At the LAK on r2SCAN+rVV10 geometries level, 2H-WS2 (P63/mmc) with a substitutional Te_S density of 3.7×10²⁰ cm⁻³ (1% of the S sublattice) (bulk layered crystal, periodic array of neutral dopants, at the undoped r2SCAN+rVV10 lattice, no spin-orbit coupling) (remark: not checked against measurements) shows a shift of the valence band maximum on doping, referenced to the host atomic cores of 0.003 eV, a remaining spectral weight at the top of the valence band of 100 %, a Te contribution to the valence band maximum of 0.4 %, a doping-induced conduction band edge shift (aligned at the host cores) of -0.013 eV, a Bloch character retained by the conduction band edge of 98 % and a percentage contribution of tellurium to the conduction band minimum (CBM) of 0.8 %. At the DFT-HSE06 level, Ti_Hf–Zr_Hf in ferroelectric orthorhombic hafnium dioxide (charge -2, spin 1, about C1 symmetry, nucleus: O with 1 Zr at 2.04 Å and 2 Hf at 2.10 to 2.14 Å, 3.56 Å from the atom with the most spin) (remark: the electron may be partly the host's own) shows a p-orbital spin population in the atom's PAW sphere of 0.004 electrons. At the harmonic transition-state theory on RPBE//rev-vdW-DF2 level, CH3CH2OH* → CH3CH2O* + H* on Ir(111) precovered with 7.8 CO/nm² (1.03 nm² cell) (remark: the layer rearranges into a higher form than its reference, and a lower one may exist) shows a log10 of the reverse rate coefficient in s⁻¹ per surface site at 300 °C, for unit coverages of the reacting species of 9.3. According to PBE0-D3(BJ) on r2SCAN+rVV10 geometries, the reaction Al-O + CH3OH → Al-OCH3 + H-O of one molecule with one Al-O bond in a-LaAlO3 (at one 1.81 Å bond picked as typical, with the attacked Al bonded to 4 O, and the leaving O to 2 Al and 2 La at angles of 94°, 97° and 158° to the bond) (remark: barely checked against measurements; a learned potential made the glass; other bonds change too; probably about 0.2 eV too low, to judge by coupled cluster on molecules; the search is unsure in glasses with a metal; includes the molecule's move from another atom, where it may react more easily; the attacked bond doesn't fully break) has an energy barrier relative to the most stable pre-reaction complex at the bond of 0.93 eV. At the ωB97X-D3(BJ) level, an intermediate of the gas-phase protolysis Sc(Me-amd)Cp2 + HCl → ScCp2Cl + HMe-amd (singlet, whose only reacting bonds are the old Sc-N and the new H-N; HMe-amd: N,N'-dimethylacetamidine, Me-amd: N,N'-dimethylacetamidinate) shows a Sc–N separation for the bond that undergoes scission in the reaction of 2.25 Å, a Mayer bond order (MBO) of the Sc–N bond cleaved during the reaction of 0.91, a H–Cl separation for the bond that undergoes scission in the reaction of 1.84 Å, a Mayer bond order (MBO) of the H–Cl bond cleaved during the reaction of 0.41, a d(Sc–Cl) for the bond formed by the reaction of 4.43 Å and a scandium-chlorine bond order from Mayer analysis for the bond that the reaction forms of 0.05. At the DFT-r2SCAN level, Si on Zr's site in amorphous Zr41Si11N48 (mean over sites) (remark: a learned potential made the glass) shows a QB(Si) of 2.90 e, an atomic volume of Si from Bader analysis of 4.5 Å^3, a magnetic moment per Si atom of 0 Bohr magnetons and a nearest-neighbor distance of Si of 1.75 Å. According to DFT-PBEsol, an isolated Co adatom at the B-type step (triangular microfacet) on Mg(0001) (remark: the same calculation in r2SCAN+rVV10 missed its lab check on barriers; the adatom is metastable, as it's lower once it enters or rearranges the surface) has an Ea for hopping on the upper terrace of 0.076 eV, a diffusion barrier for hopping along the lower step edge of 0.291 eV, a step-edge crossing barrier for a downward hop, referenced to the adatom at the upper edge of 0.610 eV and an EES (hopping), descent saddle relative to terrace saddle of 0.534 eV. According to r2SCAN+rVV10, a 6-layer stack of BN in Ab Ca Ab Ca Ab Bc stacking (sites lettered from the bottom, anions in capitals) (remark: not checked against measurements) has a difference in mean electrostatic potential at the atomic sites (layer 5 minus layer 4, counted from the bottom) of 118.7 mV, an interlayer electron transfer from layer 4 up to layer 5 of -3.25 ×10¹² cm⁻², a difference in mean electrostatic potential at the atomic sites (layer 6 minus layer 5, counted from the bottom) of 93.9 mV and an interlayer electron transfer from layer 5 up to layer 6 of -2.95 ×10¹² cm⁻². According to harmonic transition-state theory on rev-vdW-DF2, the reaction SiH3CH3* → CH3* + SiH3* on Si-terminated PtSi(011) (axes b < a < c) precovered with 3.8 CH3 per nm² (1.58 nm² cell) (remark: this method missed its lab check on clean surfaces' barriers) has a log10 of the forward rate constant in s⁻¹ at 200 °C of -2.2, a log10 of the forward rate constant in s⁻¹ at 300 °C of 0.2, a log10 of the forward rate constant in s⁻¹ at 400 °C of 1.8, a log10 of the reverse rate coefficient in s⁻¹ per surface site at 300 °C, for unit coverages of the reacting species of -10.0 and a log10 of the reactive uptake coefficient at 300 °C, excluding site blocking by the layer of -12.1. According to DLPNO-CCSD(T)/CBS//B3LYP-D4 plus ωB97M-V/SMD solvation, the HF2⁻ + NH4⁺ cleavage of SiF3-H at its Si-H bond in water (3 further explicit waters, etchant at 1 mol/L, its parts already together, associative path) (remark: this method missed its lab check) has a Gibbs free energy of the reactant complex relative to the separated reactants at 25 °C of 37.0 kJ mol⁻¹, a relative Gibbs energy of intermediate 1 (adduct, 25 °C, separated reactants = 0) of 21.6 kJ mol⁻¹, a ΔG(separated reactants → transition state 2) for forming the Si–F bond at 25 °C of 28.8 kJ mol⁻¹, a free energy of intermediate 2 (an adduct) with respect to the isolated reactants at 25 °C of 8.6 kJ mol⁻¹, a Gibbs free energy of the third intermediate (adduct) relative to the separated reactants at 25 °C of -16.5 kJ mol⁻¹ and a Gibbs free energy of TS4 relative to the separated reactants (Si-F formation, H transfer) at 25 °C of 10.4 kJ mol⁻¹. According to optB88-vdW//rev-vdW-DF2, the AlCl3* → AlCl2* + Cl* step on Al/Sc-terminated Al3Sc(111) carrying 2.5 preadsorbed N,N'-dimethylacetamidinate (Me-amd) ligands per nm² (2.03 nm² cell, Me-amd: N,N'-dimethylacetamidinate) (remark: the same calculation in rev-vdW-DF2 missed its lab check on clean surfaces' barriers; the saddle has no imaginary mode on a rigid slab; the layer rearranges into a higher form than its reference, and a lower one may exist) has an apparent activation barrier, referenced to the gas-phase reactant of -1.50 eV. At the ωB97M-V/C-PCM//B3LYP-D4 level, Si–N bond cleavage by water, assisted by acetic acid, in the aqueous phase for the silicon nitride cluster Si(OH)3–N(SiH3)2 (3 further explicit waters, etchant at 1 mol/L, associative path) (remark: this method missed its lab check; the change with temperature is unreliable; ωB97M-V's Si-N barriers are far below those from measured etch rates) shows a base-10 logarithm of the per-bond Eyring rate in s⁻¹ at 80 °C and an etchant concentration of 1 mol L⁻¹ of -1.2.